Compound & Symmetry & System & Theory & Remark & Minimum Ti–Al distance at maximum stress among atoms that are neighbors in the unstrained crystal [Å] & d$_{max}$(Ti–Al) at peak stress over pairs that are neighbors at zero strain [Å] \\
\hline
titanium aluminide & P4/mmm & L10 structure, in biaxial tension in (110), equal strains in the plane, free along its normal & r²SCAN & past the first instability in r2SCAN & 3.28 & 3.28 \\